Computed values

formula; symmetry; system; theory; remark; result
Au2Pd3Sn2; C2/m; -; DFT-PBEsol; -; volume 17.1 Å³ per atom
stannite CZGeS; -; Cr_Cu, sublattice concentration 1/10; DFT-r2SCAN; -; substitution energy 0.38 eV
ZrCu2Sn; P63/mmc; neutral Sn vacancy, 32-atom cell, from the pure elements; MACE-MPA-0 (machine-learned potential); -; formation energy 1.86 eV
MoNaKO2F4 (100); P4/nmm; 6.0 Å thick; BLYP; -; ionization energy 6.76 eV
CoFeTi2Sb2; I-42d; V_Sb^{×}, 24-atom supercell, referenced to the pure elements; DFT-PBEsol; -; formation energy 4.79 eV
IrLu6O12; R-3; -; DFT-PBEsol; -; bulk modulus 161 GPa
TaTi3 (100); Imm2; 5.6 Å thick; SOGGA; doubtful: it includes the strain energy of another functional's geometry; surface energy 2.35 J/m²
NbHfO4; P-421m; V_O^{×} (next to 2 Hf and 1 Nb), 24-site supercell; DFT-PBEsol; -; density of states within about 0.4 eV of the Fermi level 0.422 states/eV per atom
SrCa2YPt; P2/m; -; HISS; -; density of states within about 0.4 eV of the Fermi level 0.662 states/eV per atom
Y2H2BrI3; P3m1; V_H^{×} (site 1 of 2), 32-atom supercell, referenced to the pure elements; HSE06+D3(BJ); doubtful: it includes the strain energy of another functional's geometry; formation energy 1.18 eV
GaNi2Mg3; Fd-3m; Mg_Ni^{×}, 24-site supercell; mTASK; -; density of states within about 0.4 eV of the Fermi level 0.390 states/eV per atom
ReCrSc2CSi2; P1; -; DFT-r2SCAN; -; density of states within about 0.4 eV of the Fermi level 0.530 states/eV per atom